DFT results

According to r2SCAN+SOC, Ag₁₃Al₂Ga₁₁O₂₆ [P1̄] (close pair) (remark: doubtful: it includes the strain energy of another functional's geometry) has a pair interaction energy E_int (negative values indicate attraction) of -0.014 eV.

At the r2SCAN+rVV10 level, YScAg₄ [P4/mmm] shows a DOS near EF (about ±0.2 eV) of 0.403 states/eV per atom.

At the PET-OMat-S (machine-learned potential) level, Ge substituting for Al in NbWAlC [P-3m1] (1 in 8) shows a substitution energy E_sub of 0.34 eV.

At the r2SCAN level, a (001) slab of CaCu₂In [Pmma] (21.5 Å film) shows a DOS near EF (about ±0.2 eV) of 0.481 states/eV per atom.

According to r2SCAN, a (100) slab of LaNiCuSi₂ [P4/nmm] (6.1 Å film) has an average nearest-neighbor distance of 2.485 Å, a film thickness (nucleus to nucleus) of 4.198 Å and a shortest nearest-neighbor distance of 2.261 Å.

At the PET-MAD-S 1.6 (machine-learned potential) level, Sn₅Se₅S [C2/m] shows an average volume per atom of 27.1 Å³/atom.

According to sX-LDA, a (110) slab of HfNH [F4̄3m] (5.2 Å film) has a computed lowest direct bandgap of 1.730 eV.

According to optPBE-vdW, the (101) surface of LuAgTe2 [P-421m] (7.7 Å film) has an ionization potential of 5.47 eV.

At the TM level, ordered Mg₀.₂₅Cd₀.₅Hg₀.₂₅S [I4̄2m] shows a computed maximum bandgap in the neighbourhood of the Fermi energy of 1.307 eV and a computed ε(lowest unoccupied) − ε(highest occupied) of 1.307 eV.

According to PBEsol, a (112̄0) slab of NiPtO₃ [R3̄] (7.7 Å film) (remark: not the ground state) has a work function φ of 6.36 eV.

According to HSE06, SnGeCSi5 [P222] (remark: doubtful: it includes the strain energy of another functional's geometry) has a formation enthalpy of 0.34 eV per atom.

According to PBEsol+DMFT, a (010) film of Ru₂CuAl₃ (about 12 Å thick ({110} on the underlying cubic axes)) has a largest long-lived d-shell local moment in the paramagnetic state of 0.091 μB, a largest instantaneous d-electron local moment of 1.401 μB and a QP mass enhancement of 1.116.

According to HSEsol, BaTeS3 [Pnma] has a median energy of optical transitions of 5.219 eV.

According to PBEsol, barium-site yttrium (11-fold site) in Ba₂InTe₄ [P2₁/m] (1 in 8) (remark: doubtful) has a substitution energy E_sub of 1.19 eV.

According to PBEsol, Cs₂SeO₃ [P3̄m1] has a computed E_gap of 4.16 eV.

At the PBEsol+DMFT level, a neutral Al-on-Ga antisite in Fe6Ga2Al [C2/m] (27-atom cell) shows a largest long-lived d-shell local moment in the paramagnetic state of 1.748 μB and a largest instantaneous d-electron local moment of 2.322 μB.

At the DD-r2SCANH level, bismuth-site germanium in K₂Ca₂SbBi [P4mm] (1 in 4) (remark: doubtful) shows a computed maximum bandgap in the neighbourhood of the Fermi energy of 1.104 eV.

At the HSE06 level, a (101̄0) slab of AuCoS₂ [R3̄m] (5.7 Å film) (remark: doubtful) shows a work function φ of 5.10 eV.

At the HSE06 level, the (001) surface of Na2AgCl3 [Immm] (11.7 Å film) shows a computed lowest direct bandgap of 4.118 eV.

At the r2SCAN level, Li₂CuRhO₄ [P2/m] shows an a-axis length of 5.330 Å, a cell length b of 2.807 Å and a lattice constant c of 5.591 Å.

According to r2SCAN, a (101̄1) slab of Ir₄Rh [R3̄m] (9.3 Å film) has a surface formation energy of 3.02 J m-2.

According to PBEsol, Fe substituting for Mo in beta-MoB2 [R-3m] (1 in 8) has a DOS near EF (about ±0.4 eV) of 0.348 states/eV per atom.

According to SG4, palladium-site silver in Cu3Au-type PdCu₃ (1 in 8) has a DOS near EF (about ±0.4 eV) of 0.338 states/eV per atom.

According to PBEsol, ordered Al₁.₅Ga₀.₅SeSTe [P1] has a median energy of optical transitions of 5.095 eV and an energy relative to the composition-weighted average of Ga₂SeSTe and Al₂SeSTe in their Cc forms of 4.362 meV per atom.

At the LDA level, Ti3Co2RuSi3 [Amm2] (remark: doubtful: the average over energy may be far from the value at the Fermi level itself, and can even change the other way) shows a DOS near EF (about ±0.4 eV) of 0.664 states/eV per atom.

According to PBEsol, a (100) slab of MnCr₂WO₈ [Cmmm] (9.5 Å film) (remark: not the ground state) has a surface formation energy of 1.14 J m-2.

At the HSE06 level, the (10-10) surface of W3Mo3Al2 [R32] (4.0 Å film) shows a work function φ of 4.30 eV.

According to PBEsol, aluminum-site tungsten (4-fold site) in θ-Al₂O₃ [C2/m] (1 in 12) (remark: doubtful: two programs disagree under PBEsol) has a highest spin moment of any atom of 1.410 μB.

According to r2SCAN, phosphorus-site silicon in SrCaMgPAs [Cmc2₁] (1 in 6) has a net spin magnetic moment per cell of 1 μB and a highest spin moment of any atom of 0.331 μB.

At the optB86b-vdW level, a (112̄0) slab of RbHS [R3m] (12.9 Å film) shows an ionization potential of 4.72 eV.

According to HSE06, the neutral antimony vacancy in Cs₃Rb₂CuSb₂ [R3̄m] (32-atom cell) has a computed maximum bandgap in the neighbourhood of the Fermi energy of 0.647 eV, a computed ε(lowest unoccupied) − ε(highest occupied) of 0.464 eV, a net spin magnetic moment per cell of 1 μB and a highest spin moment of any atom of 0.071 μB.

At the TASK level, a (010) slab of Cs₂TlAs [P2₁/m] (7.5 Å film) shows an EA of 0.44 eV.